## BaAg₂GaAs in I4mm
DFT (LDA) results
net magnetic moment: 0.00 μB/atom